Simulation summary

Within HSE06, CrF2 (chromium difluoride) (P2_1/c, #14) is found to have a phonon mean-free-path at a normalised accumulated thermal conductivity of 0.5 at 300 K (Peierls–Boltzmann equation, HSE06) of 9.1 nm and a relative contribution of four-phonon processes to the scattering of heat-carrying modes at 300 K, from the Boltzmann transport equation with HSE06 of 15.6 %. Cu3 Ge1 Nb1 O11 Ta2 (C222_1, #20) was studied in HSE06, where its phonon mean-free-path at a normalised accumulated thermal conductivity of 0.5 at 300 K (Peierls–Boltzmann equation, HSE06) equals 26.3 nm, its average isotopically pure lattice thermal conductivity at 300 K (BTE, HSE06) equals 2.10 W m-1 K-1 and its relative contribution of four-phonon processes to the scattering of heat-carrying modes at 300 K, from the Boltzmann transport equation with HSE06 equals 26.0 %.